DFT results

Q: What does ωB97M-V/SMD//B3LYP-D4 give for the aqueous cleavage of the In-O bond of In(OH)2(H2O)-OGa(OH)2(H2O) (a cluster model of an oxide of In, Ga, Zn or Sn, such as IGZO or ITO) by H2O2 (keeping its O-O bond) (explicit solvation by 3 further H2O, 1 mol dm⁻³ etchant, mechanism in which the metal first coordinates the new ligand) (remark: this method missed its lab check; includes the metal's uptake of water; the metal may hold too few waters; forms with a further bridge, which can be much lower, were left out)?
A: The G_rel of the reactant complex (RC) at 25 °C, with the infinitely separated reactants set to zero is -36.6 kJ mol⁻¹, the Gibbs free energy of the first transition state (In-O bond formation) relative to the separated reactants at 25 °C is -24.9 kJ mol⁻¹, the G_rel of the 1st intermediate (intact bond, new metal-bound group other than H2O, T = 25 °C, referenced to separated reactants) is -38.9 kJ mol⁻¹, the G(TS2, 2 H transfers) − G(separated reactants) at 25 °C is -21.1 kJ mol⁻¹, the relative Gibbs energy ΔG of INT2 (bond uncleaved, incoming non-water group bound to the metal, 25 °C, separated reactants as zero) is -42.9 kJ mol⁻¹ and the free energy of the third transition state (In-O bond breaking) with respect to the isolated reactants at 25 °C is 0.5 kJ mol⁻¹.

Q: What does ωB97M-V/SMD//B3LYP-D4 give for Ga(OH)2(H2O)–NH2 + H2O (aqueous Ga–N cleavage, GaN cluster model) (hydrolysis in pure H₂O, 3 explicit waters in addition to the reactants) (remark: this method missed its lab check; includes the metal's uptake of water; the metal may hold too few waters)?
A: The G_rel of the reactant complex (RC) at 25 °C, with the infinitely separated reactants set to zero is 10.6 kJ mol⁻¹, the transition-state Gibbs energy with respect to the separated reactants (Ga–N scission, 25 °C) is 48.6 kJ mol⁻¹ and the relative free energy of the product complex (PC) at 25 °C, with the sum of the isolated reactants set to zero is 11.7 kJ mol⁻¹.

Q: What does PBE0-D3(BJ)/SMD//B3LYP-D4 give for the aqueous oxidation of the Ge-Si bond of GeH2(SiH3)-SiH3 (a cluster model of SiGe) by peracetic acid with HF (3 further explicit waters, etchant at 1 mol/L, its parts already together, one-step oxidation) (remark: this method missed its lab check)?
A: The G_rel of the reactant complex (RC) at 25 °C, with the infinitely separated reactants set to zero is 19.3 kJ mol⁻¹, the Gibbs energy of the transition state relative to the separated reactants (Ge-O forms, Si-O forms, Ge-Si breaks, O-O breaks and 2 H transfers, 25 °C) is 97.4 kJ/mol and the relative free energy of the product complex (PC) at 25 °C, with the sum of the isolated reactants set to zero is -386.8 kJ mol⁻¹.

Q: What does PBE0-D3(BJ)/SMD//B3LYP-D4 give for aqueous-phase Si–N bond cleavage by H2O in the silicon nitride model cluster Si(NH2)2F-NHSiH3 (+2 explicit H2O, pure H2O, associative) (remark: this method missed its lab check)?
A: The G_rel of the reactant complex (RC) at 25 °C, with the infinitely separated reactants set to zero is 10.4 kJ mol⁻¹, the Gibbs free energy of the first transition state (Si-O bond formation) relative to the separated reactants at 25 °C is 40.1 kJ mol⁻¹, the G_rel of the 1st intermediate (adduct, T = 25 °C, referenced to separated reactants) is 38.1 kJ mol⁻¹, the G(TS2, 3 H transfers) − G(separated reactants) at 25 °C is 55.4 kJ mol⁻¹, the ΔG(IM2) relative to isolated reactants (adduct, T = 25 °C) is -29.5 kJ mol⁻¹ and the relative free energy ΔG of the adduct INT3 at 25 °C with the separated reactants as reference is 26.3 kJ mol⁻¹.

Q: What does LC-ωPBE-D3(BJ)/SMD//B3LYP-D4 give for the aqueous cleavage of the Si-Cl bond of Si(OSiH3)3-Cl (a cluster model of SiO2 with leftover Cl) by F⁻ (with 3 extra explicit water molecules and 1 M etchant, via an associative route) (remark: this method missed its lab check)?
A: The G_rel of the reactant complex (RC) at 25 °C, with the infinitely separated reactants set to zero is 45.2 kJ mol⁻¹, the Gibbs free energy of the intermediate (adduct) relative to the separated reactants at 25 °C is 10.6 kJ mol⁻¹, the G(TS2) − G(separated reactants) for the Si–Cl bond-breaking step at 25 °C is 25.2 kJ mol⁻¹ and the relative free energy of the product complex (PC) at 25 °C, with the sum of the isolated reactants set to zero is -36.5 kJ mol⁻¹.

Task: estimate the ωB97M-V/C-PCM//B3LYP-D4 result for the aqueous cleavage of the Ge-O bond of GeH2(GeH3)-OH (a cluster model of germanium) by HCl (3 further explicit waters, etchant at 1 mol/L, its parts already together, associative path) (remark: this method missed its lab check).
Answer: G_rel of the reactant complex (RC) at 25 °C, with the infinitely separated reactants set to zero 11.7 kJ mol⁻¹, ΔG_TS1 vs. isolated reactants (Ge–Cl bond making plus 2 H transfers, T = 25 °C) 25.0 kJ mol⁻¹, Gibbs free energy of the intermediate (adduct) relative to the separated reactants at 25 °C -11.1 kJ mol⁻¹ and relative free energy of the product complex (PC) at 25 °C, with the sum of the isolated reactants set to zero -10.8 kJ mol⁻¹

Q: What does PBE0-D3(BJ)/SMD//B3LYP-D4 give for the aqueous cleavage of the Si-F bond of Si(SiH3)3-F (a cluster model of silicon after a halogen's etch) by OH⁻ (no further explicit waters, etchant at 1 mol/L, associative path) (remark: this method missed its lab check; with so few waters the separated reactants lie too high, so the etchant seems too reactive)?
A: The G_rel of the reactant complex (RC) at 25 °C, with the infinitely separated reactants set to zero is 20.5 kJ mol⁻¹, the Gibbs free energy of the intermediate (adduct) relative to the separated reactants at 25 °C is -73.1 kJ mol⁻¹, the G(TS2) − G(separated reactants) for the Si–F bond-breaking step at 25 °C is -41.1 kJ mol⁻¹ and the relative free energy of the product complex (PC) at 25 °C, with the sum of the isolated reactants set to zero is -74.1 kJ mol⁻¹.

Task: estimate the r2SCAN-D4/SMD//B3LYP-D4 result for Si–N bond cleavage in Si(OSiH3)2(NH2)-NHSiH3 (silicon oxynitride cluster model) by H2O in aqueous solution (+3 explicit H2O, pure H2O, associative) (remark: this method missed its lab check).
Answer: G_rel of the reactant complex (RC) at 25 °C, with the infinitely separated reactants set to zero 13.2 kJ mol⁻¹, ΔG_TS1 vs. isolated reactants (Si–O bond making plus 3 H transfers, T = 25 °C) 66.7 kJ mol⁻¹, G_rel of the 1st intermediate (adduct, T = 25 °C, referenced to separated reactants) -10.6 kJ mol⁻¹, G(TS2, 2 H transfers) − G(separated reactants) at 25 °C 30.8 kJ mol⁻¹, ΔG(IM2) relative to isolated reactants (adduct, T = 25 °C) 8.8 kJ mol⁻¹ and relative free energy of the product complex (PC) at 25 °C, with the sum of the isolated reactants set to zero -41.9 kJ mol⁻¹

Task: estimate the LC-ωPBE-D3(BJ)/SMD//B3LYP-D4 result for water attack facilitated by NH3(aq) on the SiN_x model cluster Si(NH2)3-N(SiH3)2 with rupture of the Si–N bond (with 3 extra explicit water molecules and 1 M etchant, via an associative route) (remark: this method missed its lab check).
Answer: G_rel of the reactant complex (RC) at 25 °C, with the infinitely separated reactants set to zero 21.6 kJ mol⁻¹, Gibbs free energy of the first transition state (Si-O bond formation and H transfer) relative to the separated reactants at 25 °C 65.3 kJ mol⁻¹, G_rel of the 1st intermediate (adduct, T = 25 °C, referenced to separated reactants) 66.9 kJ mol⁻¹, ΔG of TS2 vs. separated reactants (H transfer, 25 °C) 67.1 kJ mol⁻¹, ΔG(IM2) relative to isolated reactants (adduct, T = 25 °C) 9.7 kJ mol⁻¹ and relative free energy ΔG of the adduct INT3 at 25 °C with the separated reactants as reference 37.7 kJ mol⁻¹

Task: estimate the ωB97M-V/C-PCM//B3LYP-D4 result for Si-Ge bond breaking by OH⁻(aq) in SiGe modeled as a SiH2(OH)-Ge(SiH3)3 cluster (explicit solvation by 3 extra waters, 1 molar etchant, direct channel, not via an adduct) (remark: this method missed its lab check).
Answer: G_rel of the reactant complex (RC) at 25 °C, with the infinitely separated reactants set to zero -17.5 kJ mol⁻¹, G_rel(TS1) for Si-O formation, Si-Ge scission and H transfer (T = 25 °C, separated reactants = 0) 38.1 kJ mol⁻¹, G(intermediate) − G(separated reactants) at 25 °C (bond broken, new group on the center) -69.8 kJ mol⁻¹, ΔG of TS2 vs. separated reactants (H transfer, 25 °C) -29.5 kJ mol⁻¹ and relative free energy of the product complex (PC) at 25 °C, with the sum of the isolated reactants set to zero -76.4 kJ mol⁻¹

Q: What does DLPNO-CCSD(T)/CBS//B3LYP-D4 plus ωB97M-V/SMD solvation give for the aqueous cleavage of the Si-N bond of SiH(OH)2-NHSiH3 (a cluster model of silicon nitride) by HF2⁻ (3 further explicit waters, etchant at 1 mol/L, associative path) (remark: this method missed its lab check)?
A: The G_rel of the reactant complex (RC) at 25 °C, with the infinitely separated reactants set to zero is 17.0 kJ mol⁻¹, the Gibbs free energy of the first transition state (Si-F bond formation) relative to the separated reactants at 25 °C is 51.4 kJ mol⁻¹, the G_rel of the 1st intermediate (adduct, T = 25 °C, referenced to separated reactants) is 34.2 kJ mol⁻¹, the G(TS2, 2 H transfers) − G(separated reactants) at 25 °C is 65.4 kJ mol⁻¹, the ΔG(IM2) relative to isolated reactants (adduct, T = 25 °C) is -0.2 kJ mol⁻¹ and the relative free energy of the product complex (PC) at 25 °C, with the sum of the isolated reactants set to zero is -21.0 kJ mol⁻¹.

Task: estimate the LC-ωPBE-D3(BJ)/SMD//B3LYP-D4 result for Si-O bond breaking by NH2O⁻ in the water-solvated Si(OSiH3)2(CH3)-OSiH3 cluster model of a low-permittivity organosilicate (with 3 extra explicit water molecules and 1 M etchant, via an associative route) (remark: this method missed its lab check).
Answer: G_rel of the reactant complex (RC) at 25 °C, with the infinitely separated reactants set to zero 38.2 kJ mol⁻¹, Gibbs free energy of the first transition state (Si-O bond formation) relative to the separated reactants at 25 °C 44.7 kJ mol⁻¹, Gibbs free energy of the intermediate (adduct) relative to the separated reactants at 25 °C 11.1 kJ mol⁻¹, G(TS2) − G(separated reactants) for the Si–O bond-breaking step at 25 °C 51.8 kJ mol⁻¹ and relative free energy of the product complex (PC) at 25 °C, with the sum of the isolated reactants set to zero 15.9 kJ mol⁻¹

Task: estimate the PBE0-D3(BJ)/SMD//B3LYP-D4 result for Si–H oxidation in Si(GeH3)F2–H (SiGe cluster model) by H2O2(aq) (explicit solvation by 3 extra waters, 1 molar etchant, oxidation in more than one elementary step) (remark: this method missed its lab check).
Answer: G_rel of the reactant complex (RC) at 25 °C, with the infinitely separated reactants set to zero 28.6 kJ mol⁻¹, Gibbs free energy of the first transition state (Si-O bond formation and H transfer) relative to the separated reactants at 25 °C 34.9 kJ mol⁻¹, Gibbs free energy of the intermediate (adduct) relative to the separated reactants at 25 °C 31.7 kJ mol⁻¹, Gibbs energy at 25 °C of the second activated complex (formation of H–O, scission of Si–H and O–O, transfer of hydrogen) taking the separated reactants as zero 70.9 kJ mol⁻¹ and relative free energy of the product complex (PC) at 25 °C, with the sum of the isolated reactants set to zero -437.5 kJ mol⁻¹

Task: estimate the PBE0-D3(BJ)/SMD//B3LYP-D4 result for the aqueous cleavage of the Si-O bond of Si(OH)3-OSiH3 (a cluster model of SiO2) by HF2⁻ (1 further explicit water, etchant at 1 mol/L, associative path) (remark: this method missed its lab check; with so few waters the separated reactants lie too high, so the etchant seems too reactive).
Answer: G_rel of the reactant complex (RC) at 25 °C, with the infinitely separated reactants set to zero 4.7 kJ mol⁻¹, Gibbs free energy of the first transition state (Si-F bond formation) relative to the separated reactants at 25 °C 43.1 kJ mol⁻¹, Gibbs free energy of the intermediate (adduct) relative to the separated reactants at 25 °C 28.1 kJ mol⁻¹, free energy of the second transition state (Si–O bond breaking and hydrogen transfer) with respect to the isolated reactants at 25 °C 44.3 kJ mol⁻¹ and relative free energy of the product complex (PC) at 25 °C, with the sum of the isolated reactants set to zero 7.6 kJ mol⁻¹

Q: What does DLPNO-CCSD(T)/CBS//B3LYP-D4 plus ωB97M-V/SMD solvation give for Si-Si bond cleavage in Si(SiH3)F2-SiH3 (a cluster model of silicon) by F⁻ in aqueous solution (with 3 extra explicit water molecules and 1 M etchant, via an associative route) (remark: this method missed its lab check)?
A: The G_rel of the reactant complex (RC) at 25 °C, with the infinitely separated reactants set to zero is 35.2 kJ mol⁻¹, the G_rel of the 1st intermediate (adduct, T = 25 °C, referenced to separated reactants) is -2.3 kJ mol⁻¹, the Gibbs free energy change at 25 °C from the separated reactants to the second intermediate, with the bond broken and a new group bonded to the central atom is 52.1 kJ mol⁻¹, the Gibbs free energy change from the separate reactants to transition state 3 (forming the Si–O bond and transferring H) at 25 °C is 56.4 kJ mol⁻¹ and the relative free energy of the product complex (PC) at 25 °C, with the sum of the isolated reactants set to zero is -119.4 kJ mol⁻¹.

Q: What does ωB97M-V/SMD//B3LYP-D4 give for the aqueous cleavage of the Si-H bond of Si(SiH3)(CH3)(OH)-H (a cluster model of silicon with carbon) by HF2⁻ (with 3 extra explicit water molecules and 1 M etchant, via an associative route) (remark: this method missed its lab check)?
A: The G_rel of the reactant complex (RC) at 25 °C, with the infinitely separated reactants set to zero is 20.7 kJ mol⁻¹, the ΔG_TS1 vs. isolated reactants (Si–F bond making plus 2 H transfers, T = 25 °C) is 58.7 kJ mol⁻¹, the Gibbs free energy of the intermediate (adduct) relative to the separated reactants at 25 °C is 42.7 kJ mol⁻¹, the free energy of the second transition state (Si–H bond breaking and hydrogen transfer) with respect to the isolated reactants at 25 °C is 60.1 kJ mol⁻¹ and the relative free energy of the product complex (PC) at 25 °C, with the sum of the isolated reactants set to zero is -74.4 kJ mol⁻¹.